DFT results

Ga2PBi (I-42d, tetragonal), (110) slab, 4.2 Å film
functional: WC
ionization potential (IP): 4.94 eV

AlNb2W5 (Pm, monoclinic)
functional: DFT-PBEsol
atomic volume: 16.0 Å3/atom

HfTi3Al2C2 (P3m1)
functional: r²SCAN+SOC
N(E) within ~0.4 eV of EF: 0.353 states/eV per atom

Hg4TeSO8 (P2, monoclinic), freestanding sheet, 2 layers
functional: HSE06@PBE
theoretical electronic band gap: 3.07 eV

ordered Sn0.25Ge0.5Si0.25S2 (P2, monoclinic)
functional: DFT-PBEsol
G_VRH: 13.07 GPa
VRH Young's modulus: 32.23 GPa
maximum zone-centre vibrational frequency of the computational cell: 536.9 cm-1
Poisson's ratio (Voigt–Reuss–Hill average): 0.233
longitudinal acoustic velocity (polycrystalline average): 3.450 km/s
speed of sound (shear waves, polycrystal): 2.035 km/s

TiTa5W6 (Immm), (001) surface, 20.3 Å film
functional: vdW-DF3-opt2
E_vac − EF: 5.01 eV

NbIr (P21/m), (001) surface, 9.8 Å film
functional: SevenNet-l3i5 (machine-learned potential)
remark: doubtful
surface energy per unit area: 1.89 J m⁻²

MnFe3Co (Cmmm, orthorhombic), (010) slab, 9.9 Å film
functional: DFT-HSE06
N(E) within ~0.2 eV of EF: 0.309 states/eV per atom
spin polarization near the Fermi level: -47.81 %
highest spin moment of any atom: 3.543 Bohr magnetons

Zr3Pd4Sb4 (P1, triclinic), neutral Pd vacancy (VPd) (site 3 of 4), 33-atom cell, from the pure elements
functional: DFT-r2SCAN
defect formation enthalpy ΔHf: 1.32 eV

CaRhBi2 (P4/nmm, tetragonal)
functional: DFT-HSE06
N(E) within ~0.2 eV of EF: 0.585 states/eV per atom

NbSi4C5 (P3m1, trigonal), neutral Li interstitial defect (Li_i), 70-atom cell
functional: DFT-HSE06
N(E) within ~0.4 eV of EF: 0.130 states/eV per atom

MgNi4O8 (R-3m, rhombohedral), S at the O position (SO) (3-fold site), 1 in 16
functional: optPBE-vdW
remark: not the ground state
total spin magnetic moment of the cell: 3.963 Bohr magnetons
highest spin moment of any atom: 1.561 Bohr magnetons